DFT results

According to r2SCAN+rVV10, Cs2Sc2PaSe6 (C2/m) has an elastic modulus c11 of 69.6 GPa, an elastic modulus c12 of 22.0 GPa, an elastic modulus c13 of 16.1 GPa, an elastic modulus c22 of 71.7 GPa, an elastic modulus c23 of 18.0 GPa and an elastic modulus c33 of 59.3 GPa.
At the r²SCAN level, PdCu5Zn6 (Cmmm) shows a formation energy of -0.18 eV atom⁻¹.
At the r²SCAN level, MnFeRh4Ga2 (P4/mmm) shows a shear modulus of 105 GPa, a Young modulus of 269 GPa, a Poisson's ratio (μ) of 0.29, a ρ of 10.2 g/cm³, a bulk modulus of 210 GPa and a universal anisotropy factor AU of 0.15.
At the r²SCAN level, NiGe3P4 (I-42m) shows an EFG tensor eigenvalue Vzz for Ni of -0.04 ×10²¹ V/m², a (Vxx − Vyy)/Vzz at the Ni site of 0.00, a magnitude of CQ(Ni) of 0.165 MHz, a highest pure quadrupole resonance frequency of nickel of 0.083 MHz, an EFG tensor eigenvalue Vzz for P of -7.25 ×10²¹ V/m² and a (Vxx − Vyy)/Vzz at the P site of 0.04.
According to r2SCAN+rVV10, TaSeS (R3m) (remark: metallic, and in good metals electrons carry most of the heat) has a B/G of 1.58, a longitudinal elastic wave velocity (vl) of 3.48 km s⁻¹, a sound velocity vT (shear mode) of 2.04 km s⁻¹, a mean sound velocity vm of 2.26 km s⁻¹, a Debye temp. of 245 K and a minimal lattice thermal conductivity (k_min) of 0.55 W/mK.
According to r²SCAN, CaSn3 (Pm-3m) has a minimum Ca–Sn interatomic distance of 3.35 Å.
At the r2SCAN shifted to the HSE06 gap level, Tl2Ni3S4 (Fmmm) shows a refractive index for 589 nm light polarised parallel to the a-axis of 3.77, a refractive index for 589 nm light polarised parallel to the b-axis of 3.88 and a refractive index along the c axis at 589 nm of 4.07.
At the r2SCAN+rVV10 level, Cd4MnSeS4 (I-4) shows an E_above_hull of 13 meV per atom, a cohesive energy of the solid of 3.20 eV atom⁻¹ and a ρ of 4.75 g/cm³.